First-principles data

Ag2 Ba1 S1 Si1 Te3 (Cm), substitutional gallium on the silicon site, on 1 of 4 sublattice sites by GGA-PBEsol → substitution energy -0.1 eV
Li4 O5 Se1 (C2/c), substitutional vanadium on the selenium site, on 1 of 4 sublattice sites by HSE (remark: doubtful: it includes the strain energy of another functional's geometry) → substitution energy -4.3 eV
Ni1 Rh3 Zn4 (P4/mmm), substitutional silver on the rhodium site (8-fold site), on 1 of 12 sublattice sites by r2SCAN+SOC → substitution energy 0.2 eV
Nb2AlC MAX phase (P63/mmc), Mn substituting for Al, 1 in 8 by r2SCAN+rVV10 → substitution energy 1.1 eV
ordered PbS0.125Te0.875 (P-1), substitutional indium on the lead site (site 2 of 4), on 1 of 16 sublattice sites by r2SCAN+rVV10 → substitution energy 0.5 eV
Cd2 Mg1 S1 Te2 (Cm), substitutional selenium on the tellurium site (next to 2 Cd and 2 Mg), on 1 of 12 sublattice sites by SevenNet-0+D3(BJ) (machine-learned potential) → substitution energy -0.6 eV
Pt1 Sr1 Zn1 (P63/mmc), substitutional gallium on the zinc site, on 1 of 8 sublattice sites by PET-MAD-S 1.6 (machine-learned potential) → substitution energy -0.4 eV
Bi1 In1 O3 (R3c), substitutional thallium on the indium site, on 1 of 8 sublattice sites by PET-MAD-S 1.6 (machine-learned potential) → substitution energy 2.6 eV
Fe1 Ga1 Mn1 Ru1 (R3m), substitutional zinc on the gallium site, on 1 of 8 sublattice sites by r²SCAN (remark: doubtful) → substitution energy 0.7 eV
H4MnAs3NS6 (R3), P substituting for N, 1 in 4 by r2SCAN+rVV10 (remark: doubtful: it includes the strain energy of another functional's geometry) → substitution energy 2.5 eV
Sr2SbSnAs (P-1), Se substituting for As, 1 in 6 by r2SCAN+D3(BJ)-ATM (remark: doubtful: it includes the strain energy of another functional's geometry) → substitution energy -0.9 eV
NiZrP2 (P4/nmm), B substituting for P (8-fold site), 1 in 16 by r²SCAN → substitution energy 1.6 eV
As1 Cu3 S4 (P-43m), substitutional silicon on the copper site, on 1 of 12 sublattice sites by PET-OMAD-S (machine-learned potential) → substitution energy -0.5 eV
C2 Ga1 Nb3 (P63/mmc), substitutional hafnium on the niobium site (3-fold site), on 1 of 24 sublattice sites by TM (remark: doubtful: it includes the strain energy of another functional's geometry) → substitution energy -0.4 eV
Mo2 S1 Te7 W2 (P3m1), substitutional niobium on the tungsten site (next to 6 Te), on 1 of 6 sublattice sites by optPBE-vdW (remark: doubtful: it includes the strain energy of another functional's geometry) → substitution energy -1.1 eV
Pt4Cu3 (R3), Pd substituting for Pt (site 1 of 2), 1 in 16 by r2SCAN+SOC (remark: doubtful: it includes the strain energy of another functional's geometry) → substitution energy 0.0 eV
As3 Ga4 In2 Sb3 (P31m), substitutional lead on the indium site, on 1 of 6 sublattice sites by GAM (remark: doubtful: it includes the strain energy of another functional's geometry) → substitution energy 0.8 eV
O7 Pb1 Zr3 (P21/m), substitutional nitrogen on the oxygen site (site 6 of 7), on 1 of 28 sublattice sites by r2SCAN+rVV10 (remark: doubtful: it includes the strain energy of another functional's geometry) → substitution energy 5.5 eV
Al3 As1 In1 P3 (P1), substitutional tin on the aluminum site (site 2 of 3), on 1 of 12 sublattice sites by DFT-LDA (remark: doubtful: it includes the strain energy of another functional's geometry) → substitution energy 2.0 eV
L12 Fe3Pt, substitutional magnesium on the platinum site, on 1 of 8 sublattice sites by GAM (remark: doubtful: it includes the strain energy of another functional's geometry) → substitution energy 1.6 eV
ordered Na0.625Li0.375 (Im-3m), substitutional magnesium on the sodium site (next to 8 Na), on 1 of 20 sublattice sites by HSE (remark: doubtful: it includes the strain energy of another functional's geometry) → substitution energy 0.3 eV
zinc-blende ZnSe (F-43m), substitutional germanium on the zinc site, on 1 of 16 sublattice sites by HSE → substitution energy 2.4 eV
perovskite Ti3AlC, substitutional gallium on the titanium site, on 1 of 24 sublattice sites by HSE → substitution energy 2.0 eV
Hf1 N1 Sc1 Zr2 (P2/m), substitutional tungsten on the scandium site, on 1 of 6 sublattice sites by HSE → substitution energy 0.5 eV